First-principles data

crystal	space group	functional	remark	result
K$_{2}$NaAsBr$_{2}$Cl$_{4}$	I4/mmm, No. 139	r²SCAN	doubtful: two programs disagree under PBEsol	hole mass (harmonic mean over directions) 2.466 m_e
CsScTe$_{2}$	C2/c, No. 15	LDA	-	hole mass (harmonic mean over directions) 0.965 m_e
Hf$_{2}$N$_{2}$S	P6$_{3}$/mmc, No. 194	PBEsol	-	hole mass (harmonic mean over directions) 0.422 m_e; shear modulus (Hill average) 80.45 GPa; Young's modulus (Hill average) 210.7 GPa; elastic constant C11 304.2 GPa; elastic constant C12 172.4 GPa
Ba$_{3}$STe$_{2}$	P$\bar{3}$m1, No. 164	PBEsol	-	hole mass (harmonic mean over directions) 0.416 m_e; shear modulus (Hill average) 20.14 GPa; Young's modulus (Hill average) 50.90 GPa; elastic constant C11 60.50 GPa; elastic constant C12 20.02 GPa